H5KMn2 (Cmmm, #65) was studied in r²SCAN, where its bulk modulus B equals 37 GPa.
Ca2CdO3 (I4/mmm, #139) was studied in r²SCAN+rVV10, where its bulk modulus B equals 129 GPa.